Zr3N2O3 [Cmcm], +1.2% biaxial strain in the (001) plane by GGA-PBE (remark: doubtful) => orientationally averaged effective hole mass (harmonic average) 1.007 m_0
monoclinic GaAl₆SbAs₆ [Cm, no. 8] by GGA-PBEsol (remark: doubtful) => orientationally averaged effective hole mass (harmonic average) 0.360 m_0